Compound, Theory, Remark, Result
reaction RhCp(CO)2* → RhCp(CO)* + CO* on Rh(211), harmonic transition-state theory on rev-vdW-DF2, this method missed its lab check on barriers; a bond is so stretched that an adsorbate may be little more than its pieces; the path may not begin at the reactant's pose; it probably has a faster way to split, "200 °C forward rate constant, log10(k/s⁻¹) 11.1; 300 °C forward rate constant, log10(k/s⁻¹) 11.4; 400 °C forward rate constant, log10(k/s⁻¹) 11.7"
elementary step Zr(CH3CH(CH2)CH3)I3* → ZrI3* + CH3CH(CH2)CH3* on Al-terminated D0_23 ZrAl3(110), RPBE//rev-vdW-DF2, "close to its periodic image, so may depend on the cell's size", activation energy (Ea) relative to the adsorbed reactant state 0.42 eV